{"formula": "Ag4HF3", "sg": "Pm-3m", "xc": "PBEsol", "volume [Å³ per atom]": 13.8}